Calculated properties

At the r2SCAN+rVV10 level, monoclinic BaGeP2S6 [P21, no. 4] shows a D_calc of 3.15 g/cm3, a decomposition energy ΔEd (compound minus competing phases) of 38 meV atom⁻¹ and a cohesive energy per atom of 4.00 eV atom⁻¹.
According to r2SCAN+rVV10, monoclinic Sr2SiS4 [P21, no. 4] has a D_calc of 3.26 g/cm3 and a cohesive energy per atom of 4.84 eV atom⁻¹. When Sr2SiS4 (monoclinic, P21/m) is measured, the density is 3.18 g/cm³ (direct density measurement).
According to DFT (r2SCAN), ZnPd2AuO6 [Cmmm] has a D_calc of 8.31 g/cm3, a decomposition energy ΔEd (compound minus competing phases) of 28 meV atom⁻¹, a cohesive energy per atom of 3.65 eV atom⁻¹ and a Fermi-level density of states of 0.25 per eV per atom.
At the hybrid DFT (HSE06) level, trigonal Sc2CBr2 [P-3m1, no. 164] shows a computed electronic band gap of 1.5 eV.